Computed values

RhCu (space group I4₁/amd) | MACE-MPA-0 (machine-learned potential) | elastic constant C44: 87.72 GPa | Poisson's ratio (Hill average): 0.335 | longitudinal speed of sound in a polycrystal: 4.977 km/s | transverse speed of sound in a polycrystal: 2.479 km/s | elastic Debye temperature: 351.0 K
orthorhombic ZnSiN2 (space group Pna21), +5.4% shear strain between [100] and [010] | HSE06 | computed band gap: 4.8 eV
Bi₂S₃ (space group P2₁/c) | LDA (remark: doubtful: it includes the strain energy of another functional's geometry) | formation energy: -0.4 eV per atom [expt.: Bi2S3 (Pnma): formation enthalpy -143 kJ/mol (298 K)]
AgSbSeS (space group R3m) | PBEsol | formation energy: -0.2 eV per atom
MoCd₁₂ (space group Im3̄) | MACE-MPA-0 (machine-learned potential) | shear modulus (Hill average): 12.23 GPa | Young's modulus (Hill average): 34.01 GPa | elastic constant C11: 66.85 GPa | elastic constant C12: 43.85 GPa | elastic constant C44: 12.75 GPa | Poisson's ratio (Hill average): 0.390
ScHf₂Fe₉ (space group R3̄m), (0001) in-plane biaxial strain of +4.5% | PBEsol | lattice constant a: 5.008 Å | lattice constant c: 22.62 Å | density: 9.170 g/cm³ | mean distance to the nearest neighbour: 2.491 Å | shortest distance from Hf to its first shell of neighbours: 2.813 Å | longest distance from Hf to its first shell of neighbours: 3.214 Å
Mn₅Ni₇ (space group Cmmm) | r2SCAN | bulk modulus: 151 GPa
CsKIn2F6 (space group R3), +1.6% biaxial strain in the (10-10) plane | CHGNet 0.3.0+D3(BJ) (machine-learned potential) | energy relative to the unstrained cell: -2.440 meV/atom | mean in-plane stress, positive in tension: 0.098 GPa
Nb₂Sn₃Te₁₀ (space group C2/m) | r²SCAN+D3(BJ) | density of states within about 0.4 eV of the Fermi level: 0.466 states/eV per atom
α-quartz SiO₂, under +2.4% shear between [112̄0] and [0001] | PBEsol | onset of strong absorption (10 per μm): 7.511 eV | reflectance at 589 nm: 5.392 % | refractive index at 589 nm: 1.605 | extinction coefficient at 589 nm: 0.000 | refractive index at 193 nm: 1.812 | extinction coefficient at 193 nm: 0.001 [expt.: unstrained SiO2 (quartz, P3121): refractive index 1.5 (at 2000 nm)]
KBe₄As₂P (space group C2/m) | r2SCAN | volume: 17 Å³ per atom
C₁₄H₄Te₁₂ (space group P1̄), pressure: 4.5 GPa | r²SCAN+rVV10 | volume: 17 Å³ per atom